Computed values

TlLaSe2 [R-3m] was studied in r2SCAN+rVV10, where its electron effective mass m* equals 1.20 m0.
AsK₂S₄Sr [P1] was studied in r2SCAN+rVV10, where its electron effective mass m* equals 1.60 m0.
Within r2SCAN+U, MnO₁₂P₃Ti₂ [R3̄c] is found to have an electron effective mass m* of 10.00 m0.
ZnCrO4 [Cmcm] was studied in r2SCAN meta-GGA, where its electron effective mass m* equals 2.30 m0.